Computed values

crystal & space group & system & method & average DOS within approximately ±0.2 eV of the Fermi level [states/eV per atom] \\
\hline
(111) B32 LiCd surface & - & 7.6 Å film & DFT (PBEsol) & 0.408 \\
(100) HfNi2Si2 surface & No. 139 & 9.3 Å film & DFT (PBE) & 0.700 \\
MoP & P63/mmc & (11-20) surface, 12.9 Å film & DFT (PBE) & 0.590 \\
hcp Ru & P63/mmc & - & WC & 0.785 \\